Simulation summary

WC predicts that ordered Al0.5In0.5GaO3 (R3) (remark: doubtful: it includes the strain energy of another functional's geometry) has an energy of mixing ΔE_mix (reference states: InGaO3 and AlGaO3, both in space group R-3) of 25.87 meV per atom.